Computed values

Q: What does r²SCAN on r²SCAN+rVV10 geometries give for a freestanding (110)-oriented monoclinic Hf0.5Zr0.5O2 (P21/c) thin film with a thickness of 8 cation layers (cations ordered in alternating Hf and Zr planes, 1 NH3 per surface, in-plane cell area 38 Å²) (remark: not checked against measurements; sensitive to the arrangement of H)?
A: The absolute vacuum-level difference between the two surfaces is 0.17 eV.

Task: estimate the r²SCAN on r²SCAN+rVV10 geometries result for a free-standing rutile (P42/mnm) GeO2(101) slab with 6 cation layers (double-sided adsorption, 2 HF per side per (2×1) cell of 46 Å²) (remark: not checked against measurements; sensitive to the arrangement of H).
Answer: absolute vacuum-level difference between the two surfaces 0.00 eV

Q: What does PBEsol on r²SCAN+rVV10 geometries give for a free-standing (211) film of 5 cation layers cut from antipolar orthorhombic (Pbca) ZrO2 (indexed on a 10.1 × 5.3 × 5.1 Å cell, with 3 HF taken up on each face per 91 Å² cell) (remark: not checked against measurements; sensitive to the arrangement of H)?
A: The absolute vacuum-level difference between the two surfaces is 0.00 eV.

Task: estimate the LDA on r²SCAN+rVV10 geometries result for a substrate-free film of 10 cation layers cut parallel to (11-20) from a wurtzite-type GaN crystal (P63mc) (with 3 adsorbed H2O per face in a 29 Å² surface unit cell) (remark: not checked against measurements; sensitive to the arrangement of H).
Answer: absolute vacuum-level difference between the two surfaces 0.00 eV